Computed values

Calculations on thermal atomic layer deposition of copper on Cu(111) with copper acetylacetonate (Cu(acac)2) followed by O2 and then H2 (doses: 10 Pa for 2 s then 100 Pa for 10 s then 100 Pa for 10 s, with 5 s purges, acac: acetylacetonate) with a mean-field microkinetic model on r2SCAN+rVV10//rev-vdW-DF2 (worse than guessing on published processes) (remark: this model missed its lab check; the precursor already loosens a ligand as it lands; the model has no sink for the precursor's carbon, so any that stays limits growth; saturation is unsure, as dense layers rebuild the surface; unlimited, CVD-like growth from an endless supply of gas, with solid C favoured) yield a net Cu growth per cycle at 400 °C of 99 atoms/nm².